DFT results

## InBi [No. 187], -1% [0001] uniaxial strain
LDA results
mean Fermi velocity ⟨vF⟩: 9.404 10⁵ m/s

## Hf2GaC [No. 160], at p = 8 GPa
SCAN+rVV10 results
mean Fermi velocity ⟨vF⟩: 6.272 10⁵ m/s

## CuBiSb [No. 107], in the unit cell of CuInSb
r2SCAN+SOC results
remark: doubtful
mean Fermi velocity ⟨vF⟩: 8.523 10⁵ m/s

## Ti3Sn [No. 221], (110) plane strained biaxially by -1.2%
LDA results
remark: doubtful
mean Fermi velocity ⟨vF⟩: 1.964 10⁵ m/s

## Cu3Au-type VPt3, at p = 1.5 GPa
PBEsol results
remark: doubtful
mean Fermi velocity ⟨vF⟩: 2.515 10⁵ m/s

## LiCu3 [No. 221], in the unit cell of AuCu3
rev-vdW-DF2 results
remark: doubtful
mean Fermi velocity ⟨vF⟩: 8.113 10⁵ m/s

## HfZrN2 [P-6m2]
HSE06 results
remark: doubtful
mean Fermi velocity ⟨vF⟩: 6.968 10⁵ m/s

## alpha-Ti
r²SCAN results
mean Fermi velocity ⟨vF⟩: 2.971 10⁵ m/s

## Re3Ir [No. 221]
r²SCAN results
mean Fermi velocity ⟨vF⟩: 5.814 10⁵ m/s
arithmetic mean of the Voigt and Reuss shear moduli: 218.7 GPa
E_VRH: 555.1 GPa
second-order elastic constant C11: 591.1 GPa
second-order elastic constant C44: 290.9 GPa
Voigt-Reuss-Hill Poisson ratio ν_VRH: 0.269

## HgIrLi2 [No. 139]
r²SCAN results
remark: doubtful
mean Fermi velocity ⟨vF⟩: 6.660 10⁵ m/s

## tetragonal TiRh, +1.5% [001] uniaxial strain
HSE06 results
mean Fermi velocity ⟨vF⟩: 5.665 10⁵ m/s

## CsCl-type PbS, at p = 1.5 GPa
PBEsol results
mean Fermi velocity ⟨vF⟩: 5.370 10⁵ m/s

## TiSi [No. 123]
SCAN results
remark: doubtful
mean Fermi velocity ⟨vF⟩: 4.999 10⁵ m/s

## Hf2NiRh [No. 123]
r2SCAN-L results
remark: doubtful
mean Fermi velocity ⟨vF⟩: 4.174 10⁵ m/s

## CV2 [No. 164], (11-20) plane strained biaxially by -2%
r²SCAN results
mean Fermi velocity ⟨vF⟩: 2.391 10⁵ m/s
E_strain: 14.43 meV/atom
average in-plane stress (tensile positive): -11.14 GPa

## TiRh3 [Pm-3m]
HSE06 results
mean Fermi velocity ⟨vF⟩: 6.102 10⁵ m/s

## SiGa [I-4m2]
LDA results
remark: doubtful
mean Fermi velocity ⟨vF⟩: 12.03 10⁵ m/s

## WRhNi2 [I4/mmm], -1.5% biaxial strain in the (100) plane
PBEsol results
mean Fermi velocity ⟨vF⟩: 3.254 10⁵ m/s
E_strain: 5.958 meV/atom
average in-plane stress (tensile positive): -5.346 GPa

## TiMoRu2 [No. 123], (100) plane strained biaxially by -0.8%
PBEsol results
mean Fermi velocity ⟨vF⟩: 4.282 10⁵ m/s
E_strain: 2.837 meV/atom
average in-plane stress (tensile positive): -3.790 GPa

## BiTe [No. 194]
LDA results
mean Fermi velocity ⟨vF⟩: 4.865 10⁵ m/s

## PtCu3 [No. 25]
WC results
remark: doubtful
mean Fermi velocity ⟨vF⟩: 6.297 10⁵ m/s

## PdCu [No. 59], in the unit cell of PdAg
PBEsol results
mean Fermi velocity ⟨vF⟩: 3.454 10⁵ m/s
arithmetic mean of the Voigt and Reuss shear moduli: 26.51 GPa
E_VRH: 69.89 GPa
Voigt-Reuss-Hill Poisson ratio ν_VRH: 0.318
longitudinal wave speed cL in a polycrystal: 3.304 km s⁻¹
vt (polycrystal): 1.707 km s⁻¹

## B2 IrAl [Pm-3m], -0.75% biaxial strain in the (111) plane
GW (G₀W₀@PBE) results
remark: doubtful
mean Fermi velocity ⟨vF⟩: 4.148 10⁵ m/s

## CuAg [No. 51]
r2SCAN-L results
remark: doubtful
mean Fermi velocity ⟨vF⟩: 9.798 10⁵ m/s